We ran DFT-r2SCAN on Ca3CuRhO6 [C2/c] and found that its valence band effective density of states N_v at 300 K is 2e+20 per cm³, its energy separation to the next valence band of the same spin is 0.00 eV and its splitting between the highest spin-up and highest spin-down valence states is 0.14 eV.
When Ce₄ThN₅ (cerium thorium nitride) [#87] is calculated with DFT-r2SCAN, the N(E_F) with SOC is 0.74 per eV per atom.